Computed values

NH adsorbed on α-cristobalite SiO2(101) with 2.4 OSiMe3 and 2.4 OH per nm², coverage 0.61 per nm², reacted: CH4N (with CH3 from the surface, on Si) / rev-vdW-DF2//r2SCAN+rVV10 (remark: not checked against measurements; one of several forms of this termination; other products may be lower) / energy of reactive adsorption from the gas phase, negative for exothermic adsorption: -4.65 eV
SiH3(NiPr2) adsorbed on bare Si(100), with buckled dimers (p(2×2)), coverage 0.85 per nm², reacted: split into SiC6H16N (on Si) and H (on Si), 1 Si-H bond opened / RPBE-D3//r2SCAN+rVV10 (remark: the same calculation in r2SCAN+rVV10 missed its lab check; other products may be lower) / energy of reactive adsorption from the gas phase, negative for exothermic adsorption: -2.05 eV
SiH3(NEt2) adsorbed on hydroxylated anatase TiO2(001), with 4.7 terminal OH per nm², coverage 0.78 per nm², reacted: SiC4H14N (with H from the surface, unbound) / HSE06-D3//r2SCAN+rVV10 (remark: not checked against measurements; the real surface's reconstruction is left out; other products may be lower) / energy of reactive adsorption from the gas phase, negative for exothermic adsorption: -1.08 eV
Mo(C6H6)2 adsorbed on bare Mo(110), coverage 0.89 per nm², reacted: split into MoC12H11 (on Mo) and H (on Mo), 3 Mo-C and 2 C-H bonds opened and 1 Mo-H bond formed / r2SCAN+rVV10 (remark: this method missed its lab check; other products may be lower) / energy of reactive adsorption from the gas phase, negative for exothermic adsorption: -4.26 eV